Calculated properties

At the RPA@r²SCAN level, Cu2AlSi (Fm-3m, cubic) shows an energy of formation of 0.19 eV per atom.
According to HLE17, CGe2Pb4Si (I-42m, tetragonal) has a density of states within about 0.4 eV of the Fermi level of 0.190 states/eV per atom.
At the DFT (r2SCAN) level, HfSi4C3Ge2 (Cm, monoclinic) shows a lowest optical phonon at the zone centre (negative if imaginary) of 62.57 cm⁻¹.
According to DFT (LDA), TaRuRhGa (F-43m, cubic) (constrained to the ZrRuRhGa lattice) has a density of states within about 0.2 eV of the Fermi level of 0.966 states/eV per atom and a mean Fermi velocity of 2.401 10⁵ m/s.
At the MACE-MPA-0 (machine-learned potential) level, PdAu7 (Fm-3m, cubic) shows a volume of 17.7 Å³ per atom.
At the hybrid DFT (HSE06) level, Zr2Pd (C2/m, monoclinic) shows an energy of formation of -0.57 eV per atom.
According to PET-MAD-S 1.6 (machine-learned potential), AlInPBi (Pmm2, orthorhombic) has an energy of formation of -0.19 eV per atom.
At the hybrid DFT (HSE06) level, ZrVS3Se (P3m1, trigonal) shows a net moment of 0.17 μB per atom.
According to DFT (r2SCAN), MgInZr8Cu2 (I4/mmm, tetragonal) (remark: without LO-TO splitting) has a top optical phonon of 255 cm⁻¹.
According to DFT (PBEsol), ZrRhPdAl (I-4m2, tetragonal) has an elastic constant C13 of 163.4 GPa, an elastic constant C33 of 243.3 GPa, an elastic constant C44 of 62.39 GPa, a Drude plasma energy (mean over directions) of 2.046 eV, a Drude plasma energy (in the basal plane) of 1.821 eV and a Drude plasma energy (along c) of 2.435 eV.
In experiments on unstrained Bi (R-3m), the smallest direct gap is 0.01 eV (semimetal, gap at L point, approximate). According to HSE12, rhombohedral elemental bismuth (R-3m, rhombohedral) (+1.6% isotropic strain within the (11-20) plane) has a calculated band gap of 0.00 eV.
At the optPBE-vdW level, ordered In0.8Ga0.2As0.2Sb0.8 (Imm2, orthorhombic) (+2.4% isotropic strain within the (001) plane) shows an energy relative to the unstrained cell of 6.277 meV/atom and a mean in-plane stress, positive in tension of 1.211 GPa.